DFT results

DFT-PBE run on Ti2SiGeN4O2 (space group P1) finished: mh* (harmonic average over directions) = 1.814 m0
DFT-PBEsol run on Bi5SbSeTe8, sheet, -1% biaxial strain in its plane finished: mh* (harmonic average over directions) = 0.596 m0, E(ε) − E(0) = 1.544 meV atom⁻¹, mean in-plane 2D stress (positive = tensile) = -0.768 N/m
DFT-r2SCAN run on ordered Mg0.5Zn0.5SiO3 (space group #146) finished: mh* (harmonic average over directions) = 2.204 m0, shear modulus (VRH average) = 110.0 GPa, Hill-averaged Young's modulus = 281.2 GPa, stiffness matrix element C11 = 460.5 GPa, stiffness matrix element C12 = 160.2 GPa
rSCAN run on CuAlSiSe4 (space group #82) (remark: doubtful) finished: mh* (harmonic average over directions) = 0.693 m0
r2SCAN+rVV10 run on Mg2TiGeO6 (space group R3) finished: mh* (harmonic average over directions) = 1.592 m0
optB88-vdW run on ordered Y3Sc0.5In0.5N4 (space group #10), +1% (001) biaxial strain, out-of-plane dimension fixed finished: mh* (harmonic average over directions) = 0.442 m0, E(ε) − E(0) = 3.626 meV atom⁻¹, avg. in-plane stress (+ = tension) = 3.994 GPa
DFT-PBE run on ilmenite NaSbO3 (space group R-3) (remark: doubtful) finished: mh* (harmonic average over directions) = 4.312 m0
DFT (LDA) run on Mg7ZnO8 (space group Cmmm) finished: mh* (harmonic average over directions) = 1.775 m0
DFT-PBEsol run on RbAlO2 (space group #227), (111)-plane biaxial strain: +0.8% (remark: doubtful) finished: mh* (harmonic average over directions) = 1.482 m0
DFT-PBEsol run on BeCd2HgSe4 (space group #25) (remark: doubtful) finished: mh* (harmonic average over directions) = 0.149 m0
DFT-r2SCAN run on marcasite-type RuAs2 (space group #58), +3% (001) biaxial strain, out-of-plane dimension fixed finished: mh* (harmonic average over directions) = 0.977 m0, E(ε) − E(0) = 39.61 meV atom⁻¹, avg. in-plane stress (+ = tension) = 11.56 GPa
DFT-PBE run on ordered In1.5Al0.5BN3 (space group #157) finished: mh* (harmonic average over directions) = 0.342 m0
DFT-PBEsol run on NaCrSe2 (space group #166), uniaxial strain ε = +0.75% along [1-100] (remark: doubtful) finished: mh* (harmonic average over directions) = 2.696 m0
DFT-PBEsol run on ordered Mg0.25Zn0.75S0.5Se0.5 (space group #156), under 2 GPa pressure finished: mh* (harmonic average over directions) = 0.339 m0
DFT-PBEsol run on YScGaN3 (space group #44), (001)-plane biaxial strain: -1.5% finished: mh* (harmonic average over directions) = 0.460 m0, E(ε) − E(0) = 7.055 meV atom⁻¹, avg. in-plane stress (+ = tension) = -6.336 GPa
DFT-PBE run on YGa2N3 (space group #156) (remark: doubtful) finished: mh* (harmonic average over directions) = 1.125 m0
DFT-PBEsol run on MgSc2HfO6 (space group P-3m1), on the lattice of MgAl2HfO6 (remark: doubtful) finished: mh* (harmonic average over directions) = 4.235 m0
DFT-PBE run on ordered Zr0.25Hf0.75O2 (space group #25) (remark: doubtful) finished: mh* (harmonic average over directions) = 2.801 m0
rSCAN run on Bi2Sb4Te9, two-dimensional (2D) nanosheet, in-plane strain: -1%, biaxial finished: mh* (harmonic average over directions) = 0.565 m0
DFT-r2SCAN run on InBr3 (space group #167) finished: mh* (harmonic average over directions) = 0.743 m0
DFT-PBEsol run on ordered Hf0.5Zr0.25Ti0.25Se2 (space group #82) (remark: doubtful: the gap is so narrow that the bands may be inverted) finished: mh* (harmonic average over directions) = 0.297 m0
DFT-PBE run on ilmenite-type MgGeO3 (remark: doubtful) finished: mh* (harmonic average over directions) = 2.077 m0
r2SCAN+D3(BJ) run on Li2CuClBr2 (space group #156) (remark: doubtful) finished: mh* (harmonic average over directions) = 2.422 m0
DFT-PBEsol run on ordered CdSe0.2Te0.8 (space group #44) finished: mh* (harmonic average over directions) = 0.138 m0